Calculations on the reaction Al* + 3 F* + 2 Ga(NMe2)3(g) → Al vacancy + AlF(NMe2)2(g) + 2 GaF(NMe2)2(g) at a top Al atom (originally bonded to 2 O and 2 F) on amorphous Al₂O₃ film surface carrying 7.2 fluorine atoms per nm² (1.11 nm² surface cell) with ωB97M-V//r²SCAN+rVV10 (remark: r2SCAN+rVV10 missed its lab check on which materials etch; one patch of a glass that a learned potential made; the surface is metastable, as it has a lower form) yield an overall reaction energy, normalized per atom removed of 3.71 eV.
With r²SCAN+rVV10, we obtain for the reaction Al* + 3 F* + 2 HCOOH(g) → Al vacancy + AlF(HCOO)2(g) + 2 HF(g) at a top Al atom (originally bonded to 5 F) on amorphous AlF3 (1.39 nm² cell) (remark: this method missed its lab check on which materials etch; one site of one small amorphous model) an overall reaction energy, normalized per atom removed of 4.15 eV.